According to DFT-PBEsol, TiNbC2 (space group P4/mmm) has a density of states within about 0.4 eV of the Fermi energy of 0.298 states/eV per atom. According to BLYP, the neutral point defect v_N in θ-TaN (space group No. 187) (supercell size: 36 atoms) (remark: doubtful) has a density of states within about 0.4 eV of the Fermi energy of 0.165 states/eV per atom. At the DFT-PBEsol level, the point defect Sn_Al in Cr3Si-type Nb3Al (substituted fraction x = 1/8) shows a density of states within about 0.4 eV of the Fermi energy of 1.240 states/eV per atom. At the rev-vdW-DF2 level, PtMo3Se8 (space group No. 25) shows a density of states within about 0.4 eV of the Fermi energy of 0.362 states/eV per atom. At the DFT-PBEsol level, Ta4Nb2CN5 (space group No. 6) shows a density of states within about 0.4 eV of the Fermi energy of 0.133 states/eV per atom. At the DFT-PBEsol level, A15 Nb3Sn (space group Pm-3n) (remark: doubtful) shows a density of states within about 0.4 eV of the Fermi energy of 1.056 states/eV per atom. At the DFT (LDA) level, the point defect Fe_Al (site 1 of 3) in RuPtCu2Al4 (space group No. 35) (with 25% iron) shows a density of states within about 0.4 eV of the Fermi energy of 0.549 states/eV per atom, a spin polarisation in the vicinity of the Fermi level of -17.38 %, a total spin moment ms of the cell of 3.326 μ_B and a largest local magnetic moment (spin contribution) of 2.575 μ_B. At the PBE+D4 level, the point defect Cd_Al (site 1 of 4) in CuAl7 (space group No. 12) (substituted fraction x = 1/21) shows a density of states within about 0.4 eV of the Fermi energy of 0.374 states/eV per atom. At the PW91 level, the point defect Ga_Co (site 4 of 4) in FeCo4Ni (space group No. 156) (doped with 25% gallium and biaxially strained by +1% in the (0001) plane) shows a density of states within about 0.4 eV of the Fermi energy of 0.928 states/eV per atom, a spin polarisation in the vicinity of the Fermi level of -42.65 %, a total spin moment ms of the cell of 7.286 μ_B and a largest local magnetic moment (spin contribution) of 2.449 μ_B. According to DFT-PBE, the neutral point defect v_N in Ti3CN2 (space group No. 164) (supercell size: 24 atoms) has a density of states within about 0.4 eV of the Fermi energy of 0.374 states/eV per atom. According to DFT-PBE, ZrTi4N5 (space group No. 12) has a density of states within about 0.4 eV of the Fermi energy of 0.416 states/eV per atom. At the revPBE level, Si2CGe (space group No. 156) shows a density of states within about 0.4 eV of the Fermi energy of 0.189 states/eV per atom.